## SrPt4P6 in C2/c
PBEsol results
computed band gap: 0.35 eV

## Pd3Cd in P63/mmc
PBEsol results
computed band gap: 0.00 eV

## Ru₄CuAl₅ in No. 123
LDA results
computed band gap: 0.00 eV

## Mg₃Hf₂TiN₆, (100) film, approximately 13 Å thick, indexed in the ordered unit cell, with Ca on the outermost Mg sites
HISS results
computed band gap: 2.34 eV

## KH2N in P21212, (100) surface, 9.2 Å film
PBEsol+D3(BJ) results
computed band gap: 2.03 eV

## Mg₃Au₂Zn₄ in No. 12, (010) slab, 4.3-Å-thick slab
r²SCAN results
computed band gap: 0.00 eV

## Fe₅CoPt₄ in No. 47
OFR2 results
computed band gap: 0.00 eV

## RhCo₂NiAl₄ in No. 166, (101̄0) slab, 4.7-Å-thick slab
HSE06 results
computed band gap: 0.00 eV

## Pt₂Cu, (0001) film, thickness ≈ 13 Å, Ni substituted for the outermost Pt
HSE12 results
computed band gap: 0.00 eV

## Cd₂Al₈As₇PS₂ in No. 6
r²SCAN results
computed band gap: 1.90 eV

## Y₃PbC in No. 221
HSE06 results
computed band gap: 0.00 eV

## Na₅HCl₂F₂ in No. 12
vdW-DF2 results
computed band gap: 3.92 eV